Calculated properties

When ordered RbMo0.5W0.5Cl6 in R-3m is calculated with PBEsol, the V/N is 27.4 Å³/atom.
When ordered Ga0.6Al0.4P0.8Sb0.2 in Imm2 (+3% biaxial strain in the (001) plane) is calculated with GFN1-xTB (tight binding), the strain energy per atom is 11.41 meV/atom and the mean biaxial stress (tension positive) is 2.557 GPa.
We ran rev-vdW-DF2 on AlCuO5Sc2 in P3m1 (remark: doubtful: the gap is so narrow that the bands may be crossed or inverted) and found that its computed bandgap is 0.13 eV.
We ran optB88-vdW on Ge4Ni7Pt in P-3m1 (remark: doubtful: it includes the strain energy of another functional's geometry) and found that its enthalpy of formation is -0.23 eV per atom.
When barium hexafluorostannate in Fm-3m (+1.6% biaxial strain in the (111) plane) is calculated with HSE06, the electron effective mass is 0.68 m0.
We ran r2SCAN on Ni2PdY4Zn in R-3m and found that its computed bandgap is 0.00 eV.
We ran HSE06 on ordered MgS0.125Se0.875 in P3m1 (-4.5% biaxial strain in the (0001) plane, other dimensions held) and found that its average distance from each atom to its closest neighbor is 2.470 angstrom, its minimum distance from Mg to its nearest neighbors is 2.389 angstrom and its maximum first-shell Mg–neighbour separation r_max is 2.509 angstrom.
We ran HSE06+D3(BJ) on C12H4I4Te2S4 in P-1 and found that its computed bandgap is 1.28 eV.
When TaW3 in Immm (-3% biaxial strain in the (100) plane) is calculated with EAM (force field), the strain energy per atom is 41.48 meV/atom and the mean biaxial stress (tension positive) is -13.42 GPa.
When IrMg3O6 in R-3 (+1% biaxial strain in the (0001) plane) is calculated with PBEsol, the V/N is 10.9 Å³/atom.
When AsC2GaMn4 in P-6m2 (at 3 GPa) is calculated with r2SCAN, the magnetic moment is 1.13 μ_B/atom.
When ordered Sr0.8Ca0.2O in I4/m is calculated with r2SCAN, the computed smallest valence-to-conduction band gap at the same k-point is 3.918 eV.